Calculated properties

* substrate-free ZrO2 film 12 cation layers thick, cut parallel to the (100) plane of the monoclinic P21/c crystal, clean slab: r2SCAN+rVV10 (remark: not checked against measurements) cation sublattice layer spacing L1–L2 (L1 at the surface, both faces averaged) 2.214 Å, cation sublattice layer spacing L2–L3 (L1 at the surface, both faces averaged) 2.808 Å, cation sublattice layer spacing L3–L4 (L1 at the surface, both faces averaged) 2.260 Å, cation sublattice layer spacing L4–L5 (L1 at the surface, both faces averaged) 2.803 Å, cation sublattice layer spacing L5–L6 (L1 at the surface, both faces averaged) 2.262 Å, cation sublattice layer spacing L6–L7 (L1 at the surface, both faces averaged) 2.801 Å
* aqueous cleavage of the Si-N bond of Si(SiH3)(NH2)2-NHSiH3 (a cluster model of silicon-rich nitride) by water (helped by H3PO4), plus 3 explicit H2O, etchant conc. 1 M, proceeding associatively on a path other than the lowest found: ωB97M-V/SMD//B3LYP-D4 (remark: this method missed its lab check; ωB97M-V's Si-N barriers are far below those from measured etch rates) free energy of activation ΔG_act (25 °C, max. rise from reactants or any prior minimum) 66.0 kJ/mol